Calculated properties

Compound & Symmetry & Case & Theory & Remark & Result \\
\hline
Al_Hf defect in a free-standing 1T-HfS2 monolayer & - & - & r2SCAN+rVV10 + SOC & depends on the cell's size; a carrier spreads over the cell; one charge is never the lowest in HSE06 (negative U); such values missed their lab check & transition level above valence band (+1/0) -0.33 eV; transition level below conduction band (+1/0) 1.90 eV; transition level relative to the vacuum level (+1/0) -6.97 eV; transition level above valence band (0/-1) 0.22 eV; transition level below conduction band (0/-1) 1.35 eV; transition level relative to the vacuum level (0/-1) -6.42 eV \\
bixbyite In2O3 & Ia-3, no. 206 & Pd at an interstitial site & HSE06 & a lower state may be missing; less sure for a partly filled d or f shell; the host's gap may be too narrow; this method missed its lab check & transition level above valence band (+4/+3) 0.57 eV; transition level below conduction band (+4/+3) 2.03 eV; transition level above valence band (+3/+2) 0.85 eV; transition level below conduction band (+3/+2) 1.75 eV; transition level above valence band (+2/+1) 1.79 eV; transition level below conduction band (+2/+1) 0.82 eV \\
wurtzite BeO & - & Y dopant on a Be site & G0W0 from r2SCAN + r2SCAN relaxation energies & less sure for a partly filled d or f shell; the host's gap may be too narrow; the carriers may be the host's own; not converged with the cell's size; not checked against measurements & transition level above valence band (+1/0) 8.65 eV \\
Al adsorbed on free-standing single-layer 2H-MoTe2 & - & - & r2SCAN+rVV10 + SOC & such values missed their lab check & transition level above valence band (+1/0) 0.69 eV; transition level below conduction band (+1/0) 0.35 eV; transition level relative to the vacuum level (+1/0) -4.25 eV; transition level above valence band (0/-1) 1.23 eV; transition level below conduction band (0/-1) -0.19 eV; transition level relative to the vacuum level (0/-1) -3.72 eV \\
alpha-Al2O3 & - & Al vacancy defect, total magnetic moment 2 μB for q = -1 and 1 μB for q = -2, metastable configuration at q = -1 & r²SCAN & less sure for a partly filled level; this method missed its lab check & transition level above valence band (-1/-2) 0.97 eV; transition level below conduction band (-1/-2) 6.18 eV \\
substitutional C at the S site in a freestanding 2H-MoS2 monolayer under a tensile biaxial strain of 2% & - & - & HSE06 & such values missed their lab check & transition level above valence band (0/-1) 1.49 eV; transition level below conduction band (0/-1) 0.26 eV; transition level relative to the vacuum level (0/-1) -4.79 eV \\
free-standing 2H-MoSe2 monolayer containing Ti_Mo beside V_Se & - & - & HSE06 & such values missed their lab check & transition level above valence band (+1/0) -0.01 eV; transition level below conduction band (+1/0) 1.99 eV; transition level relative to the vacuum level (+1/0) -5.73 eV; transition level above valence band (0/-1) 0.80 eV; transition level below conduction band (0/-1) 1.17 eV; transition level relative to the vacuum level (0/-1) -4.92 eV \\
N on O's site in amorphous InGaZnO4 & - & at an O site originally bonded to Ga at 1.84 Å, Zn at 1.96 Å, In at 2.19 Å & HSE06 & a learned potential made the glass; not checked against measurements, and a related check on crystals missed; one site in one model; includes a lasting rearrangement of the glass & transition level above valence band (+1/-1) 1.76 eV \\
zinc-blende InP & F-43m, no. 216 & P vacancy defect, overall spin moment 1 μB when the defect charge is 0, 0 μB when it is -1 & DD-r2SCAN & one charge is never the lowest (negative U) & transition level above valence band (0/-1) 0.96 eV; transition level below conduction band (0/-1) 0.52 eV \\
Co on W's site in free-standing monolayer 2H-WS2 & - & - & r2SCAN+rVV10 & such values missed their lab check & transition level above valence band (+1/0) 0.26 eV; transition level below conduction band (+1/0) 1.71 eV; transition level relative to the vacuum level (+1/0) -5.69 eV; transition level above valence band (0/-1) 1.27 eV; transition level below conduction band (0/-1) 0.70 eV; transition level relative to the vacuum level (0/-1) -4.68 eV \\
diamond cubic Si & Fd-3m & interstitial F next to interstitial O, in its lowest form at each charge & r²SCAN & - & transition level above valence band (+1/-1) 0.48 eV; pressure coefficient of the transition level's height above the valence band (+1/-1) -22 meV/GPa; pressure coefficient of the transition level's depth below the conduction band (+1/-1) 4 meV/GPa \\
HfSiO4 & I41/amd & vacancy of Si, net spin 2 μB at charge -2 and 1 μB at charge -3 & DD-r2SCAN & one charge is never the lowest (negative U); the spin is unsure & transition level above valence band (-2/-3) 3.61 eV; transition level below conduction band (-2/-3) 4.97 eV \\
monoclinic ZrO2 & - & defect pair of a C dopant on an O site and a N dopant on an O site, lowest-energy configuration for each charge state & r²SCAN & its two charges lie on unlike sites or axes; not checked against measurements & transition level above valence band (+2/+1) 2.48 eV; pressure coefficient of the transition level's height above the valence band (+2/+1) 6 meV/GPa; pressure coefficient of the transition level's depth below the conduction band (+2/+1) -5 meV/GPa \\
a-In-Zn-O (In:Zn = 5:1) containing an O_i defect & - & at a site where it rests at charge 0 as a peroxide ion, with O bonded to In at 2.24 Å, In at 2.26 Å, In at 2.48 Å, and O bonded to Zn at 1.99 Å, In at 2.16 Å, In at 2.47 Å & HSE06 & a learned potential made the glass; not checked against measurements, and a related check on crystals missed; one site in one model & transition level above valence band (0/-2) 1.33 eV \\
monoclinic HfO2 & - & Rh dopant on a Hf site, overall spin moment 1 μB when the defect charge is -4, 0 μB when it is -5 & DD-r2SCAN & one charge is never the lowest (negative U) & transition level above valence band (-4/-5) 5.66 eV; transition level below conduction band (-4/-5) 0.92 eV \\
4H-SiC & - & carbon divacancy, first defect on the hexagonal (h) and second on the cubic (k) C site, net magnetic moment 0 μB when the charge is +2 and 1 μB when it is +1 & r²SCAN & this method missed its lab check & transition level above valence band (+2/+1) 0.86 eV; transition level below conduction band (+2/+1) 1.75 eV \\